Simulation summary

ordered Sn0.25Ge0.125Si0.625 (space group Cm) | LDA (remark: doubtful: it includes the strain energy of another functional's geometry) | formation enthalpy: 0.12 eV per atom
Al6CoIr3 (space group P3m1) | PET-OMat-S (machine-learned potential) | formation enthalpy: -0.70 eV per atom
Pb7S2Se5 (space group Immm) | revTPSS (remark: doubtful: it includes the strain energy of another functional's geometry) | formation enthalpy: -0.55 eV per atom
AlBAs2 (space group P-3m1) | r2SCAN (remark: doubtful: it includes the strain energy of another functional's geometry) | formation enthalpy: 0.15 eV per atom
ordered Ge0.5Si0.5O2 (space group R-3m) | PBE | formation enthalpy: -2.11 eV per atom
Na4MgAu (space group I422) | MS2 (remark: doubtful: it includes the strain energy of another functional's geometry) | formation enthalpy: -0.07 eV per atom
Al3GaSe6 (space group R3) | LDA | formation enthalpy: -0.73 eV per atom
PbSi2CGe2 (space group P3m1) | PET-OMat-S (machine-learned potential) | formation enthalpy: 0.30 eV per atom
Si4C3Ge (space group P3m1) | LAK (remark: doubtful: it includes the strain energy of another functional's geometry) | formation enthalpy: 0.12 eV per atom
PbTlI2Br (space group P4/mmm) | AM05 (remark: doubtful: it includes the strain energy of another functional's geometry) | formation enthalpy: -0.65 eV per atom
InAl6PAs6 (space group Imm2) | r2SCAN (remark: doubtful: it includes the strain energy of another functional's geometry) | formation enthalpy: -0.60 eV per atom
WSeTe, sheet | SevenNet-0 (machine-learned potential) | formation enthalpy: -0.38 eV per atom
NiAs-type CuSn (space group P6_3/mmc) | MACE-MPA-0 (machine-learned potential) | formation enthalpy: -0.02 eV per atom
Zn2CdSe3 (space group P3m1), P3m1 ordered phase, 33% dissimilar pairs | MACE-MPA-0+D3(BJ) (machine-learned potential) | formation enthalpy: -0.63 eV per atom
Sr2ZrTiO6 (space group Amm2) | r2SCAN | formation enthalpy: -3.49 eV per atom
Sn2W (space group P6_222) | r2SCAN | formation enthalpy: 0.57 eV per atom